According to PET-OMat-S+D3(BJ) (machine-learned potential), As4Se3SBr4 [#8] has a volume of 26.1 Å³ per atom.

According to HSE06, L12 ZrRh3 has a density of states within about 0.2 eV of the Fermi level of 0.561 states/eV per atom and a mean Fermi velocity of 6.218 10⁵ m/s.